DFT results

Formula & System & Theory & Remark & Shortest bond length Mo-Mo [Å] & Longest bond length Mo-Mo [Å] & Bond length Mo-Si (to the adsorbate) [Å] \\
\hline
bare Mo(110) surface & surface Mo atom (bonded to 10 Mo, and to Si of the adsorbate; level with the adsorbate-free surface's top heavy atom) beside intact adsorbed SiCl2, adsorbed at an areal density of 0.89/nm² & r2SCAN+rVV10 & at best metastable, as a reacted form is lower & 2.68 & 3.23 & 2.40 \\